| compound | space group | functional | me* [m₀] |
|---|---|---|---|
| tetragonal CaO2SSi | P4mm, #99 | r²SCAN | 0.33 |